Computed values

Calculations on cubic Ca₃Rh₄P₄ [I4̄3m] with DFT-r2SCAN yield a R at λ = 450 nm of 38 %, a R at λ = 550 nm of 45 %, a R at λ = 633 nm of 48 % and a R at λ = 650 nm of 48 %.
Calculations on orthorhombic Ag₃Br₃F [Cmcm] with r2SCAN+rVV10 yield a R at λ = 450 nm of 9 %, a R at λ = 550 nm of 7 %, a R at λ = 633 nm of 20 % and a R at λ = 650 nm of 24 %.
Calculations on monoclinic Ag₃ZnGa₇ [C2/m] with DFT-r2SCAN yield a R at λ = 450 nm of 77 %, a R at λ = 550 nm of 78 %, a R at λ = 633 nm of 78 % and a R at λ = 650 nm of 77 %.
With DFT-r2SCAN, we obtain for tetragonal NaBa₂Ag₂ [P4/mbm] a R at λ = 450 nm of 48 %, a R at λ = 550 nm of 47 %, a R at λ = 633 nm of 58 % and a R at λ = 650 nm of 59 %.
Calculations on tetragonal Sr₂Pd₄GaSn₃ [P4̄m2] with DFT-r2SCAN yield a R at λ = 450 nm of 47 %, a R at λ = 550 nm of 69 %, a R at λ = 633 nm of 74 % and a R at λ = 650 nm of 75 %.
Calculations on tetragonal NdRuSi [P4/nmm] with DFT-r2SCAN yield a R at λ = 450 nm of 47 %, a R at λ = 550 nm of 48 %, a R at λ = 633 nm of 40 % and a R at λ = 650 nm of 40 %.
Calculations on CuAu2ZnAl [P21/m] with DFT-r2SCAN yield a R at λ = 450 nm of 66 %, a R at λ = 550 nm of 66 %, a R at λ = 633 nm of 70 % and a R at λ = 650 nm of 71 %.
Calculations on orthorhombic BaLaPdS₃ [Cmcm] with r2SCAN+rVV10 yield a R at λ = 450 nm of 22 %, a R at λ = 550 nm of 18 %, a R at λ = 633 nm of 18 % and a R at λ = 650 nm of 17 %.
With DFT-r2SCAN, we obtain for monoclinic Ni₃GeP [Cm] a R at λ = 450 nm of 46 %, a R at λ = 550 nm of 53 %, a R at λ = 633 nm of 57 % and a R at λ = 650 nm of 57 %.
With DFT-r2SCAN, we obtain for monoclinic La₂Ni₃Si₂ [C2/m] a R at λ = 450 nm of 52 %, a R at λ = 550 nm of 53 %, a R at λ = 633 nm of 54 % and a R at λ = 650 nm of 55 %.
Calculations on tetragonal CaCuAgGe₂ [I4̄m2] with DFT-r2SCAN yield a R at λ = 450 nm of 43 %, a R at λ = 550 nm of 40 %, a R at λ = 633 nm of 35 % and a R at λ = 650 nm of 35 %.
With DFT-r2SCAN, we obtain for tetragonal Ti₅NbSn₂ [I4/mmm] a R at λ = 450 nm of 50 %, a R at λ = 550 nm of 52 %, a R at λ = 633 nm of 56 % and a R at λ = 650 nm of 57 %.
With DFT-r2SCAN, we obtain for hexagonal Ta₄Fe₃ [P6/mmm] a R at λ = 450 nm of 62 %, a R at λ = 550 nm of 58 %, a R at λ = 633 nm of 59 % and a R at λ = 650 nm of 59 %.
With DFT-r2SCAN, we obtain for La2CoAl4Ge2 [I4/mmm] a R at λ = 450 nm of 47 %, a R at λ = 550 nm of 43 %, a R at λ = 633 nm of 45 % and a R at λ = 650 nm of 46 %.
Calculations on Y2Mn2C3 [C2/m] with DFT-r2SCAN yield a R at λ = 450 nm of 42 %, a R at λ = 550 nm of 41 %, a R at λ = 633 nm of 48 % and a R at λ = 650 nm of 48 %.
Calculations on orthorhombic HoNiGa₂ [Cmcm] with DFT-r2SCAN yield a R at λ = 450 nm of 47 %, a R at λ = 550 nm of 52 %, a R at λ = 633 nm of 60 % and a R at λ = 650 nm of 61 %.
With DFT-r2SCAN, we obtain for Ta2RhPd [I4/mmm] a R at λ = 450 nm of 54 %, a R at λ = 550 nm of 65 %, a R at λ = 633 nm of 63 % and a R at λ = 650 nm of 63 %.
With DFT-r2SCAN, we obtain for tetragonal ScMgZr₂C [P4/mmm] a R at λ = 450 nm of 46 %, a R at λ = 550 nm of 49 %, a R at λ = 633 nm of 44 % and a R at λ = 650 nm of 44 %.
Calculations on ScRu2In [P4/mmm] with DFT-r2SCAN yield a R at λ = 450 nm of 45 %, a R at λ = 550 nm of 40 %, a R at λ = 633 nm of 37 % and a R at λ = 650 nm of 38 %.
Calculations on tetragonal Ti₂IrAu [P4/mmm] with DFT-r2SCAN yield a R at λ = 450 nm of 48 %, a R at λ = 550 nm of 50 %, a R at λ = 633 nm of 52 % and a R at λ = 650 nm of 52 %.
With r2SCAN+rVV10, we obtain for orthorhombic PbSe₃ [Pnma] a R at λ = 450 nm of 39 %, a R at λ = 550 nm of 37 %, a R at λ = 633 nm of 38 % and a R at λ = 650 nm of 38 %.
With DFT-r2SCAN, we obtain for orthorhombic Sc₄RhCu₃ [Pmmm] a R at λ = 450 nm of 31 %, a R at λ = 550 nm of 39 %, a R at λ = 633 nm of 50 % and a R at λ = 650 nm of 52 %.
With DFT-r2SCAN, we obtain for Ba2Pd6InSb [R-3m] a R at λ = 450 nm of 49 %, a R at λ = 550 nm of 50 %, a R at λ = 633 nm of 51 % and a R at λ = 650 nm of 50 %.
Calculations on tetragonal Hf₃Rh₄Zn [P4/mmm] with DFT-r2SCAN yield a R at λ = 450 nm of 39 %, a R at λ = 550 nm of 37 %, a R at λ = 633 nm of 38 % and a R at λ = 650 nm of 40 %.